formula, system, theory, sulfur–hydrogen distance for the bond that the reaction cleaves [Å], S–H Mayer BO (bond cleaved in the reaction), Pt–S distance (bond formed in the reaction) [Å], MBO of the Pt–S bond that forms in the reaction, Pt–H distance (bond formed in the reaction) [Å], MBO of the Pt–H bond that forms in the reaction
pre-reaction complex of the gas-phase oxidative addition Pt(CH3)2 + H2S → PtH(CH3)2(SH), singlet state, ωB97X-D3(BJ), 1.35, 0.95, 2.36, 0.59, 3.03, 0.00